Computed values

Q: What does HSE06 give for Mg on Hf's site next to interstitial Cu in monoclinic HfO2 in P21/c (charge +2, spin 1/2, about C1 symmetry, nucleus: O with 1 Cu at 1.81 Å, 2 Hf at 2.17 to 2.27 Å and 1 Mg at 2.23 Å, 2.71 Å from the atom with the most spin)?
A: The isotropic ¹⁷O hyperfine constant A_iso is -15.1 MHz, the axial component of the ¹⁷O hyperfine tensor, (A∥ − A_iso)/2 is -8.20 MHz, the oxygen-17 quadrupole coupling constant (QCC) is -7.39 MHz, the quadrupolar asymmetry parameter ηQ is 0.12, the net unpaired spin inside the atomic Voronoi polyhedron is 0.046 electrons and the site-projected net spin of s character (PAW sphere) is 0.002 electrons.

Task: estimate the PBEsol on HSE06 geometries result for the Cl_O–Ca_Al pair in α-aluminum(III) oxide (charge +1, spin 1/2, about C1 symmetry, nucleus: O with 3 Al at 1.85 to 1.94 Å, 1 Ca at 2.09 Å and 1 O at 2.09 Å, 2.09 Å from the atom with the most spin).
Answer: isotropic ¹⁷O hyperfine constant A_iso -58.1 MHz, axial component of the ¹⁷O hyperfine tensor, (A∥ − A_iso)/2 -57.9 MHz, oxygen-17 quadrupole coupling constant (QCC) -4.66 MHz and net unpaired spin inside the atomic Voronoi polyhedron 0.355 electrons

Task: estimate the DD-PBE0 on HSE06 geometries result for Ba on Zr's site in monoclinic ZrO2 in P21/c (charge -1, spin 1/2, about C1 symmetry, nucleus: O with 3 Zr at 2.06 to 2.14 Å, 2.7 Å from the atom with the most spin) (remark: this charge is never the stable one).
Answer: isotropic ¹⁷O hyperfine constant A_iso -4.78 MHz, axial component of the ¹⁷O hyperfine tensor, (A∥ − A_iso)/2 -3.76 MHz, oxygen-17 quadrupole coupling constant (QCC) -0.58 MHz and net unpaired spin inside the atomic Voronoi polyhedron 0.021 electrons

Task: estimate the r²SCAN on HSE06 geometries result for the Y_Hf–Mg_Hf pair in HfZrO4 (hafnium zirconate) in Pc, monoclinic (polar orthorhombic phase, Hf and Zr in alternate (001) planes, charge 0, spin 1/2, about C1 symmetry, nucleus: O with 2 Hf at 2.09 to 2.13 Å, 1 O at 2.17 Å and 1 Zr at 2.21 Å, 2.17 Å from the atom with the most spin) (remark: a lower, rearranged state exists; in a test radical the isotropic part was over 25% off the all-electron value).
Answer: isotropic ¹⁷O hyperfine constant A_iso -75.0 MHz and axial component of the ¹⁷O hyperfine tensor, (A∥ − A_iso)/2 -59.2 MHz